A Zn vacancy (V_Zn) in ZnSe (charge -2, atom: Zn with 4 Se at 2.38 to 2.49 Å, 3.9 Å from the defect) was studied in PBEsol ΔSCF on r2SCAN geometries (remark: such values missed their lab check, which had only other elements), where its EB(Zn 2p) − EB(Zn 2p, perfect crystal) equals -0.74 eV.

A Zn atom (with a share of the trapped electrons; neighbours O at 1.97, 2.00 and 2.10 Å; nearest metal In at 2.54 Å; 1.42 Å from the defect) at an O vacancy (charge 0; the missing O was bonded to 2 In, 1 Ga and 1 Zn; nearest metals Zn at 1.4 Å, In at 1.8 Å, In at 2.3 Å, Ga at 2.7 Å and Ga at 3.8 Å) in amorphous In-Ga-Zn oxide (In:Ga:Zn = 2:3:1) was studied in HSE06 ΔSCF on r2SCAN geometries (remark: not checked against measurements; a learned potential made the glass), where its Zn 2p core-level shift (CLS) from the mean Zn binding energy in the pristine film equals 0.27 eV.

A Zn atom (neighbours O at 1.94, 1.98 and 2.00 Å; H at 1.64 Å; nearest metal Zn at 2.74 Å; 1.64 Å from the defect) at an O vacancy holding one H (charge -1; as H on metal; the missing O was bonded to 2 In and 2 Zn; nearest metals Zn at 1.9 Å, In at 1.9 Å, Zn at 2.1 Å, In at 2.4 Å and Zn at 2.7 Å) in indium zinc oxide (amorphous, 1 In per 3 Zn) was studied in HSE06 ΔSCF on r2SCAN geometries (remark: not checked against measurements; a learned potential made the glass; it may ionize in a larger cell; metals trap two of the electrons, and in HSE06 such forms are almost never as stable as charge +1; without the cell's charged background, about 0.2 eV higher per unit of positive charge), where its Zn 2p core-level shift (CLS) from the mean Zn binding energy in the pristine film equals -0.26 eV.

A Zn atom (neighbours O at 1.89, 1.91 and 1.94 Å; nearest metal Zn at 2.71 Å; 1.85 Å from the defect) at an O vacancy (charge +2; the missing O was bonded to 4 Zn; nearest metals Zn at 1.9 Å, Zn at 1.9 Å, Zn at 2.1 Å, Zn at 2.3 Å and Zn at 3.4 Å) in amorphous In-Zn oxide (In:Zn = 1:5) was studied in r2SCAN ΔSCF (remark: not checked against measurements; a learned potential made the glass; includes a lasting rearrangement of the glass; without the cell's charged background, about 0.2 eV higher per unit of positive charge), where its Zn 2p core-level shift (CLS) from the mean Zn binding energy in the pristine film equals 0.80 eV.

A Zn atom (neighbours O at 1.84, 1.87 and 1.96 Å; nearest metal Zn at 2.79 Å) in amorphous 1:2:1 indium-gallium-zinc oxide (quenched, defect-free, sample ID 8) was studied in HSE06 ΔSCF on r2SCAN geometries (remark: not checked against measurements; a learned potential made the glass), where its Zn 2p core-level shift (CLS) from the mean Zn binding energy in the pristine film equals 0.10 eV.

Within r2SCAN ΔSCF, a Zn atom (neighbours O at 1.96, 2.02, 2.03 and 2.29 Å; H at 1.84 Å; nearest metal Ga at 2.88 Å; 1.77 Å from the defect) at an O vacancy holding one H (charge +1; as H on metal; the missing O was bonded to 1 In, 2 Ga and 1 Zn; nearest metals Ga at 1.8 Å, Zn at 1.8 Å, In at 2.2 Å, Ga at 2.9 Å and In at 3.7 Å) in amorphous 2:1:1 indium-gallium-zinc oxide (remark: not checked against measurements; a learned potential made the glass; without the cell's charged background, about 0.2 eV higher per unit of positive charge) is found to have a Zn 2p core-level shift (CLS) from the mean Zn binding energy in the pristine film of 0.41 eV.

Within HSE06 ΔSCF on r2SCAN geometries, a Zn atom (neighbours O at 1.96, 1.96, 1.96 and 2.03 Å; nearest metal In at 3.07 Å; 2.4 Å from the defect) at interstitial H (charge +1; as a hydroxyl; nearest metals Zn at 2.4 Å, In at 2.6 Å, In at 2.7 Å, In at 2.8 Å and Zn at 2.8 Å) in indium zinc oxide (amorphous, 5 In per 1 Zn) (remark: not checked against measurements; a learned potential made the glass; without the cell's charged background, about 0.2 eV higher per unit of positive charge) is found to have a Zn 2p core-level shift (CLS) from the mean Zn binding energy in the pristine film of 0.27 eV.

Within HSE06 ΔSCF on r2SCAN geometries, a Zn atom (neighbours O at 1.88, 1.89 and 1.93 Å; nearest metal Zn at 2.64 Å; 2.19 Å from the defect) at an O vacancy (charge +2; the missing O was bonded to 1 Ga and 2 Zn; nearest metals Zn at 2.2 Å, Zn at 2.3 Å, Ga at 2.7 Å, Ga at 3.1 Å and Zn at 3.3 Å) in gallium zinc oxide (amorphous, 1 Ga per 5 Zn) (remark: not checked against measurements; a learned potential made the glass; includes a lasting rearrangement of the glass; without the cell's charged background, about 0.2 eV higher per unit of positive charge) is found to have a Zn 2p core-level shift (CLS) from the mean Zn binding energy in the pristine film of 1.00 eV.

The nearest metal to an H on metal at interstitial H (charge -1) in amorphous 1:3:6 indium-gallium-zinc oxide was studied in r2SCAN ΔSCF (remark: not checked against measurements; a learned potential made the glass; without the cell's charged background, about 0.2 eV higher per unit of positive charge; some sites include a lasting rearrangement of the glass; most sites probably have a lower form), where its Zn 2p core-level binding energy shift relative to the Zn average in the defect-free film, averaged over the 18 sites bonded to 3 O and 1 H equals 0.13 eV and its Zn 2p core-level binding energy shift relative to the Zn average in the defect-free film, averaged over the 5 sites bonded to 4 O and 1 H equals 0.05 eV.

Within LAK ΔSCF on r2SCAN geometries, a Zn atom (neighbours O at 1.88, 1.93, 1.99 and 2.11 Å; nearest metal Ga at 3.14 Å; 2.43 Å from the defect) at interstitial H (charge +1; as a hydroxyl; nearest metals Zn at 2.4 Å, In at 2.5 Å, Zn at 2.7 Å, In at 2.8 Å and Ga at 2.8 Å) in amorphous 3:1:2 indium-gallium-zinc oxide (remark: not checked against measurements; a learned potential made the glass; without the cell's charged background, about 0.2 eV higher per unit of positive charge) is found to have a Zn 2p core-level shift (CLS) from the mean Zn binding energy in the pristine film of 0.45 eV.

A Zn vacancy (V_Zn) in zinc-blende ZnS (F-43m) (charge -2, atom: Zn with 4 S at 2.26 to 2.37 Å, 3.7 Å from the defect) was studied in HSE06 ΔSCF on r2SCAN geometries (remark: such values missed their lab check, which had only other elements), where its EB(Zn 2p) − EB(Zn 2p, perfect crystal) equals -0.94 eV.

Within r2SCAN ΔSCF, a metal with a share of the trapped electrons at an O vacancy holding one H (charge -1; with two electrons trapped on metals) in amorphous Ga-Zn oxide (Ga:Zn = 2:1) (remark: not checked against measurements; a learned potential made the glass; without the cell's charged background, about 0.2 eV higher per unit of positive charge; some sites may ionize in a larger cell; some sites include a lasting rearrangement of the glass) is found to have an average Zn 2p binding energy shift for 11 sites occupied by Zn, with respect to the Zn average in the defect-free film of -0.10 eV, a Zn 2p XPS binding-energy shift from the element's average in the defect-free film (lowest of 11 sites occupied by Zn) of -0.66 eV and a Zn 2p core-level binding energy shift relative to the Zn average in the defect-free film (maximum over 11 sites where the atom is Zn) of 0.32 eV.

Within LAK ΔSCF on r2SCAN geometries, a Zn atom (neighbours O at 2.00, 2.01, 2.05, 2.16 and 2.17 Å; nearest metal Zn at 2.85 Å) in amorphous 5:1:6 indium-gallium-zinc oxide (quenched, defect-free, sample ID 5) (remark: not checked against measurements; a learned potential made the glass) is found to have a Zn 2p core-level shift (CLS) from the mean Zn binding energy in the pristine film of -0.21 eV.

Within HSE06 ΔSCF on r2SCAN geometries, a Zn atom (neighbours O at 1.91, 2.07, 2.21 and 2.24 Å; H at 1.68 Å; nearest metal Zn at 2.64 Å; 1.68 Å from the defect) at interstitial H (charge -1; as H on metal; nearest metals Zn at 1.7 Å, Zn at 1.7 Å, Ga at 2.6 Å, Ga at 3.0 Å and Zn at 3.4 Å) in gallium zinc oxide (amorphous, 1 Ga per 1 Zn) (remark: not checked against measurements; a learned potential made the glass; the structure isn't a minimum in HSE06; usually not the lowest form at this charge; without the cell's charged background, about 0.2 eV higher per unit of positive charge) is found to have a Zn 2p core-level shift (CLS) from the mean Zn binding energy in the pristine film of 0.14 eV.

A Zn atom (with a share of the trapped electrons; neighbours O at 1.96, 2.00 and 2.17 Å; nearest metal Ga at 2.47 Å; 1.97 Å from the defect) at an O vacancy (charge 0; the missing O was bonded to 1 Ga and 3 Zn; nearest metals Ga at 1.4 Å, Zn at 2.0 Å, Zn at 2.4 Å, Zn at 2.5 Å and Ga at 3.4 Å) in amorphous Ga-Zn oxide (Ga:Zn = 1:2) was studied in HSE06 ΔSCF on r2SCAN geometries (remark: not checked against measurements; a learned potential made the glass; includes a lasting rearrangement of the glass), where its Zn 2p core-level shift (CLS) from the mean Zn binding energy in the pristine film equals -0.27 eV.

A Zn atom (neighbours O at 1.94, 2.01 and 2.03 Å; H at 1.55 Å; nearest metal In at 2.91 Å; 1.55 Å from the defect) at interstitial H (charge -1; as H on metal; nearest metals Zn at 1.5 Å, Zn at 1.8 Å, Zn at 1.9 Å, Zn at 2.9 Å and Zn at 3.4 Å) in amorphous 2:1:3 indium-gallium-zinc oxide was studied in HSE06 ΔSCF on r2SCAN geometries (remark: not checked against measurements; a learned potential made the glass; usually not the lowest form at this charge; includes a lasting rearrangement of the glass; without the cell's charged background, about 0.2 eV higher per unit of positive charge), where its Zn 2p core-level shift (CLS) from the mean Zn binding energy in the pristine film equals 0.00 eV.

Within HSE06 ΔSCF, a Zn atom (bonded to 3 O at 1.97 to 2.19 Å and 1 Ga at 2.39 Å; 1.9 Å from the defect's centre; 0.2 Å into the amorphous InGa3Zn2O8 from the interface) at an O vacancy (charge 0; 0.2 Å into the amorphous InGa3Zn2O8 from the interface) in a stack of a-Al2O3/a-InGa3Zn2O8 stack (remark: atoms' shifts narrowly missed their lab check; one small model of the interface) is found to have a Zn 2p binding energy shift with respect to the same atom without the defect of -0.21 eV.

The Zn–Ga complex (Zn_Ga–Ga_i) in beta-Ga2O3 (charge +2, on the Ga site with 4 O at 1.84 to 1.87 Å, atom: Zn with 4 O at 1.85 to 2.00 Å and 1 Ga at 2.45 Å, part of the defect) was studied in PBEsol ΔSCF on r2SCAN geometries (remark: such values missed their lab check, which had only other elements), where its Zn 2p core-level shift with respect to Zn_Ga in the -1 charge state equals 2.30 eV.

Within HSE06 ΔSCF on r2SCAN geometries, a Zn atom (neighbours O at 1.88, 1.91, 2.02 and 2.41 Å; nearest metal Zn at 2.77 Å; 2.28 Å from the defect) at an O vacancy (charge +2; the missing O was bonded to 2 In and 2 Zn; nearest metals Zn at 2.3 Å, Zn at 2.3 Å, In at 2.7 Å, In at 3.0 Å and Zn at 3.0 Å) in indium zinc oxide (amorphous, 1 In per 2 Zn) (remark: not checked against measurements; a learned potential made the glass; without the cell's charged background, about 0.2 eV higher per unit of positive charge) is found to have a Zn 2p core-level shift (CLS) from the mean Zn binding energy in the pristine film of 0.66 eV.

Within PBEsol ΔSCF on HSE06 geometries, a Zn atom (bonded to 4 O at 1.90 to 2.03 Å; 2.9 Å from the defect's centre; 5.3 Å into the amorphous InGaZn4O7 from the other interface) at interstitial H (charge +1; 6.9 Å into the amorphous InGaZn4O7 from the interface) in a stack of amorphous Al2O3 on amorphous InGaZn4O7 (remark: atoms' shifts narrowly missed their lab check; one small model of the interface; atoms move off their sites) is found to have a Zn 2p XPS peak shift toward higher binding energy from the average position inside the amorphous InGaZn4O7 before the defect is introduced of 0.54 eV, an initial-state Zn 2p CLS vs. the mean line of the defect-free a-InGaZn4O7 interior of 0.61 eV and a ΔBE(Zn 2p), final-state component, w.r.t. avg. BE inside defect-free a-InGaZn4O7 of -0.07 eV.

A Zn atom (neighbours O at 1.91, 1.93, 2.00 and 2.03 Å; nearest metal Ga at 2.84 Å; 2.54 Å from the defect) at an O vacancy (charge +2; the missing O was bonded to 3 Ga and 1 Zn; nearest metals Ga at 1.9 Å, Ga at 2.3 Å, Zn at 2.5 Å, Ga at 2.8 Å and Ga at 3.0 Å) in gallium zinc oxide (amorphous, 5 Ga per 1 Zn) was studied in HSE06 ΔSCF on r2SCAN geometries (remark: not checked against measurements; a learned potential made the glass; includes a lasting rearrangement of the glass; without the cell's charged background, about 0.2 eV higher per unit of positive charge), where its Zn 2p core-level shift (CLS) from the mean Zn binding energy in the pristine film equals -0.16 eV.

A Zn atom (with a share of the trapped electrons; neighbours O at 1.94, 2.00 and 2.19 Å; nearest metal Ga at 2.53 Å; 1.48 Å from the defect) at an O vacancy (charge 0; the missing O was bonded to 1 In, 1 Ga and 1 Zn; nearest metals Zn at 1.5 Å, Ga at 1.7 Å, In at 2.5 Å, In at 3.1 Å and Ga at 3.4 Å) in amorphous 3:2:1 indium-gallium-zinc oxide was studied in r2SCAN ΔSCF (remark: not checked against measurements; a learned potential made the glass), where its Zn 2p core-level shift (CLS) from the mean Zn binding energy in the pristine film equals 0.31 eV.

The W–Zn complex (W_In–Zn_In) in bixbyite In2O3 (charge +2, on the In site with 6 O at 2.13 to 2.23 Å, atom: Zn with 4 O at 1.96 to 2.15 Å, part of the defect) was studied in HSE06 ΔSCF on r2SCAN geometries (remark: such values missed their lab check, which had only other elements), where its Zn 2p core-level shift with respect to Zn_In in the -1 charge state equals 1.38 eV.

Within LAK ΔSCF on r2SCAN geometries, a Zn atom (neighbours O at 1.95, 1.95 and 2.03 Å; H at 1.63 Å; nearest metal Zn at 2.70 Å; 1.63 Å from the defect) at an O vacancy holding one H (charge +1; as H on metal; the missing O was bonded to 2 In and 2 Zn; nearest metals Zn at 1.9 Å, Zn at 2.0 Å, In at 2.2 Å, In at 2.4 Å and Ga at 3.3 Å) in amorphous In-Ga-Zn oxide (In:Ga:Zn = 5:1:3) (remark: not checked against measurements; a learned potential made the glass; without the cell's charged background, about 0.2 eV higher per unit of positive charge) is found to have a Zn 2p core-level shift (CLS) from the mean Zn binding energy in the pristine film of 0.54 eV.